Computed values

PBE predicts that B1 scandium antimonide (remark: without LO-TO splitting) has an ω_max(Γ) of 208 1/cm.